Within vdW-DF2, C2 Sn1 Ti4 Zn1 (No. 187) is found to have a DOS near E_F (about ±0.2 eV) of 0.523 states/eV per atom.
Within PBEsol, FeIrPtNi (P2/m) (on the lattice of FeCoPtNi) is found to have a DOS near E_F (about ±0.2 eV) of 1.092 states/eV per atom, a Fermi-surface average of v_F of 3.491 10⁵ m/s, a near-E_F spin polarization of -21.22 % and a maximum local spin moment of 2.532 Bohr magnetons.
Within PBE, ordered Zr0.5Ti0.5Si2 (No. 22) (uniaxial [010] strain of +1.6%, laterally clamped) is found to have a DOS near E_F (about ±0.2 eV) of 0.362 states/eV per atom, an energy relative to the unstrained structure of 2.927 meV per atom and a uniaxial stress (tension positive) of 4.091 GPa.
Within PBE+D3(BJ), Re1 S4 Sn1 (No. 187) (-3% [1-100] uniaxial strain) is found to have a DOS near E_F (about ±0.2 eV) of 0.369 states/eV per atom, an energy relative to the unstrained structure of 5.162 meV per atom and a uniaxial stress (tension positive) of -3.329 GPa.
Within PBEsol, ordered Sn0.3Si0.7 (No. 160) ((0001)-plane biaxial strain: +0.75%) is found to have a DOS near E_F (about ±0.2 eV) of 0.057 states/eV per atom, an energy relative to the unstrained structure of 1.207 meV per atom and an average in-plane stress (tensile positive) of 1.126 GPa.
Within PBE+D3(BJ), Bi1 Se4 V1 (No. 187) is found to have a DOS near E_F (about ±0.2 eV) of 0.524 states/eV per atom, a near-E_F spin polarization of -7.28 % and a maximum local spin moment of 0.996 Bohr magnetons.
Within PBEsol, Al2 Os1 Rh1 (No. 225) is found to have a DOS near E_F (about ±0.2 eV) of 0.328 states/eV per atom, a Fermi-surface average of v_F of 7.789 10⁵ m/s, a G_Hill of 129.2 GPa, a Young's modulus (Voigt–Reuss–Hill average) of 326.4 GPa, an elastic stiffness c11 of 392.1 GPa and an elastic stiffness c12 of 148.7 GPa.
Cu5 Pt1 (No. 166) was studied in PBE, where its DOS near E_F (about ±0.2 eV) equals 0.433 states/eV per atom.
Within PBEsol, Mg3 Pb1 (No. 194) is found to have a DOS near E_F (about ±0.2 eV) of 0.437 states/eV per atom.
C1 Mo1 Nb1 Si1 (No. 160) was studied in MS2, where its DOS near E_F (about ±0.2 eV) equals 0.838 states/eV per atom and its Fermi-surface average of v_F equals 3.555 10⁵ m/s.
Within PBE, Fe2 Mn1 Pd3 (No. 123) (lattice parameters set to MnFe2Ni3 values) is found to have a DOS near E_F (about ±0.2 eV) of 0.946 states/eV per atom, a near-E_F spin polarization of 23.78 % and a maximum local spin moment of 2.631 Bohr magnetons.
ordered TiSi0.5Ge0.5 (No. 47) was studied in PBEsol, where its DOS near E_F (about ±0.2 eV) equals 0.604 states/eV per atom and its Fermi-surface average of v_F equals 3.706 10⁵ m/s.
Within PBE, bcc Zr (at 1.5 gigapascals) is found to have a DOS near E_F (about ±0.2 eV) of 1.767 states/eV per atom and a Fermi-surface average of v_F of 4.078 10⁵ m/s.
Within LAK, Ge (No. 206) is found to have a DOS near E_F (about ±0.2 eV) of 0.091 states/eV per atom.
Within PBE, B2 AlRu is found to have a DOS near E_F (about ±0.2 eV) of 0.813 states/eV per atom and a Fermi-surface average of v_F of 5.452 10⁵ m/s.
CuAlAsI (R3m) was studied in r2SCAN+D3(BJ), where its DOS near E_F (about ±0.2 eV) equals 0.329 states/eV per atom and its Fermi-surface average of v_F equals 7.543 10⁵ m/s.
Re1 S1 Se1 (No. 186) was studied in PBE+D3(BJ), where its DOS near E_F (about ±0.2 eV) equals 0.721 states/eV per atom, its G_Hill equals 33.64 GPa, its Young's modulus (Voigt–Reuss–Hill average) equals 83.96 GPa, its elastic stiffness c11 equals 143.9 GPa, its elastic stiffness c12 equals 9.95 GPa and its elastic stiffness c13 equals 36.55 GPa.
Pt2Al3 (P-3m1) (at 16 GPa) was studied in SCAN, where its DOS near E_F (about ±0.2 eV) equals 0.157 states/eV per atom.
Within PBE, As1 In2 N1 (No. 160) ((0001)-plane biaxial strain: -2%) is found to have a DOS near E_F (about ±0.2 eV) of 0.207 states/eV per atom, a Fermi-surface average of v_F of 3.724 10⁵ m/s, an energy relative to the unstrained structure of 7.174 meV per atom and an average in-plane stress (tensile positive) of -2.624 GPa.
Within r²SCAN, VWC (Pmn21) (+1.6% uniaxial strain along [100]) is found to have a DOS near E_F (about ±0.2 eV) of 0.508 states/eV per atom.
Na3As-type Rb3As ((0001)-plane biaxial strain: +2%) was studied in PBE (remark: doubtful), where its DOS near E_F (about ±0.2 eV) equals 0.100 states/eV per atom.
Within LDA, Bi2 Pb1 Si1 (No. 160) is found to have a DOS near E_F (about ±0.2 eV) of 0.478 states/eV per atom and a Fermi-surface average of v_F of 6.649 10⁵ m/s.
Within PBEsol, ordered Hf0.5Ti0.5GeSi (No. 22) ((001)-plane biaxial strain: -1.2%) is found to have a DOS near E_F (about ±0.2 eV) of 0.346 states/eV per atom, an energy relative to the unstrained structure of 4.087 meV per atom and an average in-plane stress (tensile positive) of -3.702 GPa.
Within r²SCAN, TiSi4C4Sn (P3m1) is found to have a DOS near E_F (about ±0.2 eV) of 0.258 states/eV per atom.